[r2SCAN] cubic AuLaSnSr (#216): permittivity at 633 nm (ε1) = 4.2, permittivity at 633 nm (ε2) = 22